HSE06 hybrid DFT run on Mo3Ir in Pm-3n, Cu substituting for Ir, 1 in 8 finished: substitution energy E_sub = 0.95 eV
HSE06 hybrid DFT run on beta-barium hexafluorozirconate, Br at the F position (3-fold site), 1/24 substitution finished: substitution energy E_sub = 3.76 eV
HSE06 hybrid DFT run on BaSe3 (barium triselenide) in P21212, Br at the Se position (site 2 of 3), 1/24 substitution (remark: doubtful: it includes the strain energy of another functional's geometry) finished: substitution energy E_sub = -0.18 eV
DFT (PBEsol) run on TiHfGe in P4/nmm, Nb at the Hf position, 1/8 substitution finished: substitution energy E_sub = 0.49 eV
r2SCAN+D3(BJ) run on Sb2Se2Te in R3m, S substituting for Te, 1 in 7 finished: substitution energy E_sub = -0.18 eV
r2SCAN meta-GGA run on CuTa2O6 in Imm2, Nb substituting for Ta, 1 in 8 finished: substitution energy E_sub = 0.71 eV
r2SCAN meta-GGA run on Ag2HgSnS3Se in Cm, P substituting for S (site 1 of 2), 1 in 12 finished: substitution energy E_sub = 1.28 eV
r2SCAN meta-GGA run on GaAl3P2Sb2 in Cm, Si substituting for P (next to 2 Al and 2 Ga), 1 in 12 (remark: doubtful) finished: substitution energy E_sub = 1.71 eV
SevenNet-l3i5 (machine-learned potential) run on CaTlTeI, Se substituting for I in a sheet, 1 in 9 finished: substitution energy E_sub = 1.06 eV
DFT (PBEsol) run on rocksalt indium phosphide, Sb at the P position, 1/16 substitution finished: substitution energy E_sub = 0.44 eV
PET-OMat-S (machine-learned potential) run on Fe13Ge3 in Pm-3m, Al at the Ge position, 1/6 substitution finished: substitution energy E_sub = -0.43 eV
PET-OMat-S (machine-learned potential) run on TiIrCo6 in P4/mmm, Ag substituting for Ir, 1 in 4 finished: substitution energy E_sub = 1.32 eV
r2SCAN meta-GGA run on Al2Pd in Pnma, Cd at the Al position (10-fold site), 1/16 substitution finished: substitution energy E_sub = 0.46 eV
MS1 run on orthorhombic ruthenium diboride, vanadium at the Ru position, 1/8 substitution (remark: doubtful: it includes the strain energy of another functional's geometry) finished: substitution energy E_sub = -1.13 eV
r2SCAN+SOC run on Sr2NaKCl6 in R3, Rb at the K position, 1/4 substitution (remark: doubtful: it includes the strain energy of another functional's geometry) finished: substitution energy E_sub = 0.05 eV
SevenNet-l3i5 (machine-learned potential) run on CuAu-ordered copper indium sulfide, Ag at the In position, 1/8 substitution finished: substitution energy E_sub = 1.36 eV
HSE06 hybrid DFT run on Nb2Ni2GeSi in P4mm, Mo substituting for Nb (next to 4 Ge, 4 Nb, 4 Ni and 1 Si), 1 in 8 finished: substitution energy E_sub = 0.84 eV
HSE06 hybrid DFT run on CoLa2MgC in P4/mmm, P at the C position, 1/6 substitution finished: substitution energy E_sub = -2.04 eV
AM05 run on Ag6SnSb in P4/mmm, Cd substituting for Sn, 1 in 4 (remark: doubtful: it includes the strain energy of another functional's geometry) finished: substitution energy E_sub = 0.05 eV
PET-MAD-S 1.6+D3(BJ) (machine-learned potential) run on InS (indium monosulfide) in Pnnm, Zr at the In position, 1/16 substitution finished: substitution energy E_sub = -1.41 eV
PET-OMat-S (machine-learned potential) run on zincblende beryllium selenide in F-43m, I at the Se position, 1/27 substitution finished: substitution energy E_sub = 1.87 eV
optB86b-vdW run on Ba5Ta4O15 in P-3m1, Hf substituting for Ta (3-fold site), 1 in 4 (remark: doubtful: it includes the strain energy of another functional's geometry) finished: substitution energy E_sub = 1.25 eV
optB88-vdW run on Bi3Se4 in R-3m, Ti substituting for Bi (site 1 of 2), 1 in 12 (remark: doubtful: it includes the strain energy of another functional's geometry) finished: substitution energy E_sub = -0.75 eV
HSE06 hybrid DFT run on In3Sc4N7 in Imm2, Al at the In position (site 3 of 3), 1/6 substitution (remark: doubtful: it includes the strain energy of another functional's geometry) finished: substitution energy E_sub = -2.61 eV
PET-MAD-S 1.6 (machine-learned potential) run on Al2GaP3 in P31m, Ge at the Ga position, 1/6 substitution finished: substitution energy E_sub = 0.93 eV
DFT (PBEsol) run on MnSr2Ge2O7 melilite, N at the O position (site 2 of 3), 1/28 substitution finished: substitution energy E_sub = 3.99 eV
DFT (PBEsol) run on stannite-type SnHgCu2Se4, Mg at the Sn position, 1/4 substitution finished: substitution energy E_sub = -0.84 eV
HSE06 hybrid DFT run on Ti2Ga2O7 in P21/c, Zn at the Ga position, 1/8 substitution finished: substitution energy E_sub = 3.25 eV
r2SCAN+D3(BJ)-ATM run on SnTeS4 in Pmn21, Ga substituting for Te, 1 in 4 finished: substitution energy E_sub = -1.48 eV
DFT (PBEsol) run on Pd2B in Pnnm, W at the Pd position, 1/16 substitution finished: substitution energy E_sub = 2.10 eV
r2SCAN+D3(BJ)+SOC run on SnNbS3Se in P3m1, P at the S position (site 6 of 6), 1/18 substitution finished: substitution energy E_sub = 1.39 eV
WC run on Bi5Sn2In5 in C2/m, Ge at the Bi position (12-fold site), 1/15 substitution (remark: doubtful: it includes the strain energy of another functional's geometry) finished: substitution energy E_sub = 0.47 eV